First-principles data

O-covered Mo(110) (0.50 ML, threefold sites, 2×1), surface Mo atom (bonded to O and 10 Mo, and to Cl of the adsorbate; 1.1 Å below the adsorbate-free surface's top heavy atom; one of 3 alike) beside the adsorbed product of the step HfCl4 → HfCl3* + Cl*, adsorbed at a surface density of 0.89 × 10¹⁴ per cm² | r2SCAN ΔSCF on r2SCAN+rVV10 geometries (remark: its lab check passed, but had no case like this; the product may have lower forms) | Fermi-referenced Mo 3d5/2 XPS binding energy calibrated to a single measured peak 228.10 eV | Mo 3d5/2 binding energy shift relative to the substrate peak 0.20 eV | Mo 3d5/2 initial-state shift vs. the substrate line 0.35 eV | ΔBE_final(Mo 3d5/2) vs. substrate peak -0.15 eV